Formula & Space group & Case & Theory & Remark & Result & experiment \\
\hline
Ta-W-Mo compound TaW$_5$Mo$_4$ & #123 & - & EAM (force field) & - & shear modulus (Hill average) 130.7 GPa; Young's modulus (Hill average) 339.9 GPa; elastic constant C11 458.4 GPa; elastic constant C12 196.8 GPa; elastic constant C13 196.7 GPa; elastic constant C33 458.1 GPa & - \\
C15 TiCo$_2$ & - & Ti-site Ag, substituted fraction x = 1/16 & r²SCAN-L & - & density of states within about 0.4 eV of the Fermi level 1.373 states/eV per atom & - \\
Rh-Pt compound Rh$_5$Pt$_3$ & #123 & (110) face, slab thickness = 7.7 Å & HSE & - & work function 5.41 eV & - \\
TbIr3B2 & P6/mmm & Ga substituting for B, 1 in 12 & r²SCAN & - & density of states within about 0.4 eV of the Fermi level 0.428 states/eV per atom; spin polarisation near the Fermi level -20.47 %; net spin moment of the cell 36.37 μB; largest spin moment on one atom 5.855 μB & - \\
SrAgVTe$_3$ (strontium silver vanadium telluride) & #11 & (010) face, slab thickness = 8.4 Å & HSE & - & ionization potential 4.74 eV & - \\
YAlO$_2$S & #99 & neutral missing S atom, vs. pure elements, 40 atoms/cell & HSE & - & formation energy 4.82 eV & - \\
La2ZnCrO6 & R-3 & - & GGA-PBEsol & - & calculated widest gap near the Fermi level 1.161 eV; calculated gap between filled and empty levels 0.000 eV & - \\
Sc-Pt-Ni-Ga compound ScPtNiGa & #186 & (10$\bar{1}$0) face, slab thickness = 7.2 Å & HISS+SOC & doubtful: it includes the strain energy of another functional's geometry & surface energy 2.08 J/m² & - \\
beta-cristobalite SiO$_2$ & #122 & - & HSE & - & density 2.147 g/cm³; mean distance to the nearest neighbour 1.609 Å; lattice constant a 5.034 Å; lattice constant c 7.334 Å; mean distance from O to its 2 nearest neighbours 1.609 Å & a = 5.07, c = 7.17 Å (β-cristobalite); SiO2 (amorphous, fused quartz glass): density = 2.2 g/cm³ (293 K) \\
Zr$_2$IrP (zirconium iridium phosphide) & #11 & (010) face, slab thickness = 3.8 Å & PET-OMAD-S (machine-learned potential) & - & surface energy 1.96 J/m² & - \\
Mg$_2$Cd$_2$ZnS$_5$ (magnesium cadmium zinc sulfide) & #8 & (010) face, slab thickness = 8.0 Å & vdW-DF3-opt2 & - & ionization potential 6.38 eV & - \\
V-Ga compound V$_2$Ga & - & thin film exposing the (110) face, ≈11 Å thick, Ga → Sn substitution at the outermost Ga sites & DFT-LDA & - & density of states within about 0.2 eV of the Fermi level 1.172 states/eV per atom; spin polarisation near the Fermi level -11.24 %; largest spin moment on one atom 0.328 μB & - \\
GaSi$_3$C$_3$N & #6 & - & PET-OMAD-S (machine-learned potential) & - & formation energy -0.38 eV per atom & - \\
Si7C4Ge3 & R3 & - & PET-OMat-S (machine-learned potential) & - & bulk modulus 126 GPa & - \\
Ta-Ru compound Ta$_2$Ru & #164 & Ru-site Os, substituted fraction x = 1/12 & HSE & - & density of states within about 0.4 eV of the Fermi level 0.278 states/eV per atom & - \\
Y$_3$ZnGa$_3$Ge$_2$ (yttrium zinc gallium germanide) & #189 & (10$\bar{1}$0) face, slab thickness = 6.1 Å & HISS & doubtful: it includes the strain energy of another functional's geometry & surface energy 1.04 J/m² & - \\
Nb$_3$GeC & #63 & - & GGA-PBEsol & - & volume 14.4 Å³ per atom & - \\
Ba$_3$As$_2$O$_8$ & #166 & O-site S (2-fold site), substituted fraction x = 1/16 & HSE & - & calculated widest gap near the Fermi level 5.167 eV; calculated gap between filled and empty levels 5.167 eV & - \\
Cs$_3$K$_2$AuAs$_2$ (cesium potassium gold arsenide) & #166 & (11$\bar{2}$0) face, slab thickness = 8.9 Å & HISS & doubtful: it includes the strain energy of another functional's geometry & surface energy 0.33 J/m² & - \\
MnHfF$_6$ (manganese hafnium fluoride) & #225 & neutral native Hf interstitial, 32 atoms per supercell & GGA-PBEsol & - & net spin moment of the cell 22 μB; largest spin moment on one atom 4.331 μB & - \\
Rb$_2$AgFeF$_6$ (rubidium silver iron fluoride) & #225 & Ag-site Hg, substituted fraction x = 1/4 & vdW-DF-cx+U & not the ground state & largest spin moment on one atom 4.380 μB & - \\
TaSi$_2$ (tantalum silicide) & #151 & Si-site vanadium, substituted fraction x = 1/18 & DFT-LDA & doubtful: it includes the strain energy of another functional's geometry & substitution energy 1.58 eV & - \\
Ti$_5$V$_3$Al$_2$N$_6$ (titanium vanadium aluminum nitride) & #156 & - & r²SCAN & - & lattice constant a 2.958 Å; lattice constant c 22.91 Å & - \\
CrGaSe$_3$ (chromium gallium selenide) & #11 & 2D form, 2 monolayers & r²SCAN+rVV10 & - & electron affinity 4.79 eV & - \\